NbRhPdPt (I-4m2) by DFT-r2SCAN => field gradient Vzz (Nb) -4.56 ×10²¹ V/m², field gradient's asymmetry (Nb) 0.00, quadrupole coupling size (Nb) 35.3 MHz, highest NQR line (Nb) 5.88 MHz, field gradient Vzz (Rh) 2.20 ×10²¹ V/m², field gradient's asymmetry (Rh) 0.00
Rb3Ce2NdSe6 (C2/m, #12) by r2SCAN+rVV10 => net moment without the 4f moments of Nd 0.00 μB per formula unit